Calculated properties

r2SCAN predicts that monoclinic Na₂UHfN₄ (P2/m, monoclinic) has an average partial charge on sodium by Bader partitioning of 0.85 e, an average partial charge on uranium by Bader partitioning of 2.48 e, an average partial charge on hafnium by Bader partitioning of 2.40 e and an average partial charge on nitrogen by Bader partitioning of -1.64 e.
r2SCAN gives monoclinic ErMoO₄Cl (C2/m, monoclinic) an average partial charge on erbium by Bader partitioning of 2.27 e, an average partial charge on molybdenum by Bader partitioning of 2.77 e, an average partial charge on oxygen by Bader partitioning of -1.08 e and an average partial charge on chlorine by Bader partitioning of -0.74 e.
r2SCAN predicts that triclinic LiLa₂VO₆ (P1̄, triclinic) has an average partial charge on lithium by Bader partitioning of 0.89 e, an average partial charge on lanthanum by Bader partitioning of 2.16 e, an average partial charge on vanadium by Bader partitioning of 2.23 e and an average partial charge on oxygen by Bader partitioning of -1.24 e.
r2SCAN gives SrCaGa2 (Cmcm) an average partial charge on strontium by Bader partitioning of 1.29 e, an average partial charge on calcium by Bader partitioning of 1.34 e and an average partial charge on gallium by Bader partitioning of -1.32 e.
r2SCAN predicts that tetragonal SrPt₄B₄ (I4/m, tetragonal) has an average partial charge on strontium by Bader partitioning of 1.46 e, an average partial charge on platinum by Bader partitioning of -0.80 e and an average partial charge on boron by Bader partitioning of 0.43 e.
r2SCAN gives tetragonal Na₂SrCeF₈ (I4̄m2, tetragonal) an average partial charge on sodium by Bader partitioning of 0.92 e, an average partial charge on strontium by Bader partitioning of 1.72 e, an average partial charge on cerium by Bader partitioning of 2.66 e and an average partial charge on fluorine by Bader partitioning of -0.78 e.
r²SCAN+rVV10 predicts that triclinic Mo₃Te₂Se₇Br₁₀ (P1̄, triclinic) has an average partial charge on molybdenum by Bader partitioning of 1.13 e, an average partial charge on tellurium by Bader partitioning of 1.13 e, an average partial charge on selenium by Bader partitioning of -0.20 e and an average partial charge on bromine by Bader partitioning of -0.42 e.
r2SCAN predicts that tetragonal Cu₂RhSn (P4/mmm, tetragonal) has an average partial charge on copper by Bader partitioning of 0.01 e, an average partial charge on rhodium by Bader partitioning of -0.59 e and an average partial charge on tin by Bader partitioning of 0.56 e.
r2SCAN predicts that hexagonal TiNbCAs (P6̄m2, hexagonal) has an average partial charge on titanium by Bader partitioning of 1.60 e, an average partial charge on niobium by Bader partitioning of 1.49 e, an average partial charge on carbon by Bader partitioning of -1.93 e and an average partial charge on arsenic by Bader partitioning of -1.16 e.
r²SCAN+U gives monoclinic K₂NaPuBr₆ (P2₁/c, monoclinic) an average partial charge on potassium by Bader partitioning of 0.87 e, an average partial charge on sodium by Bader partitioning of 0.88 e, an average partial charge on plutonium by Bader partitioning of 1.95 e and an average partial charge on bromine by Bader partitioning of -0.76 e.
r2SCAN gives cubic Ba₁₂CaAg₆ (Im3̄, cubic) an average partial charge on barium by Bader partitioning of 0.84 e, an average partial charge on calcium by Bader partitioning of -1.39 e and an average partial charge on silver by Bader partitioning of -1.36 e.
r2SCAN gives monoclinic RbAu(N₃)₄ (C2/c, monoclinic) an average partial charge on rubidium by Bader partitioning of 0.91 e, an average partial charge on gold by Bader partitioning of 0.99 e and an average partial charge on nitrogen by Bader partitioning of -0.16 e.
r²SCAN+rVV10 predicts that trigonal AgTaNbS₄ (P3m1, trigonal) has an average partial charge on silver by Bader partitioning of 0.42 e, an average partial charge on tantalum by Bader partitioning of 1.78 e, an average partial charge on niobium by Bader partitioning of 1.61 e and an average partial charge on sulfur by Bader partitioning of -0.95 e.
r2SCAN gives tetragonal Ca₃LaSn₁₂ (P4/mmm, tetragonal) an average partial charge on calcium by Bader partitioning of 1.33 e, an average partial charge on lanthanum by Bader partitioning of 1.34 e and an average partial charge on tin by Bader partitioning of -0.44 e.
r2SCAN gives ScHf2Zn6 (P6/mmm) an average partial charge on scandium by Bader partitioning of 1.51 e, an average partial charge on hafnium by Bader partitioning of 1.35 e and an average partial charge on zinc by Bader partitioning of -0.70 e.
r2SCAN predicts that tetragonal Ca₂Rh₃IrGe₄ (P4̄m2, tetragonal) has an average partial charge on calcium by Bader partitioning of 1.44 e, an average partial charge on rhodium by Bader partitioning of -0.61 e, an average partial charge on iridium by Bader partitioning of -0.95 e and an average partial charge on germanium by Bader partitioning of -0.02 e.
r2SCAN gives hexagonal Mg₂MoB₆ (P6/mmm, hexagonal) an average partial charge on magnesium by Bader partitioning of 1.69 e, an average partial charge on molybdenum by Bader partitioning of 1.00 e and an average partial charge on boron by Bader partitioning of -0.73 e.
r2SCAN gives orthorhombic Lu₂Ni₃B₆ (Cmmm, orthorhombic) an average partial charge on lutetium by Bader partitioning of 1.79 e, an average partial charge on nickel by Bader partitioning of -0.15 e and an average partial charge on boron by Bader partitioning of -0.52 e.
r²SCAN+U gives orthorhombic Y₂MoO₅ (Pnma, orthorhombic) an average partial charge on yttrium by Bader partitioning of 2.20 e, an average partial charge on molybdenum by Bader partitioning of 2.31 e and an average partial charge on oxygen by Bader partitioning of -1.34 e.
r2SCAN gives tetragonal NaMnSb (P4/nmm, tetragonal) an average partial charge on sodium by Bader partitioning of 0.83 e, an average partial charge on manganese by Bader partitioning of 0.62 e and an average partial charge on antimony by Bader partitioning of -1.45 e.
r2SCAN gives tetragonal Rh₄IrPd (P4/mmm, tetragonal) an average partial charge on rhodium by Bader partitioning of 0.04 e, an average partial charge on iridium by Bader partitioning of -0.10 e and an average partial charge on palladium by Bader partitioning of -0.07 e.
r²SCAN+rVV10 predicts that orthorhombic CsBaVS₄ (Pnma, orthorhombic) has an average partial charge on cesium by Bader partitioning of 0.83 e, an average partial charge on barium by Bader partitioning of 1.52 e, an average partial charge on vanadium by Bader partitioning of 1.59 e and an average partial charge on sulfur by Bader partitioning of -0.98 e.
r²SCAN+U gives orthorhombic Mg₃MnO₄ (Cmmm, orthorhombic) an average partial charge on magnesium by Bader partitioning of 1.75 e, an average partial charge on manganese by Bader partitioning of 1.46 e and an average partial charge on oxygen by Bader partitioning of -1.68 e.
r2SCAN predicts that ScAuZnIn (F-43m) has an average partial charge on scandium by Bader partitioning of 1.54 e, an average partial charge on gold by Bader partitioning of -1.40 e, an average partial charge on zinc by Bader partitioning of -0.36 e and an average partial charge on indium by Bader partitioning of 0.22 e.